Computed values

crystal	space group	functional	remark	elastic constant C44 [GPa]	Poisson's ratio (Hill average)	longitudinal speed of sound in a polycrystal [km/s]	transverse speed of sound in a polycrystal [km/s]	elastic Debye temperature [K]
CoPd2In2	P3m1	r2SCAN meta-GGA	doubtful	31.60	0.427	3.761	1.345	173.0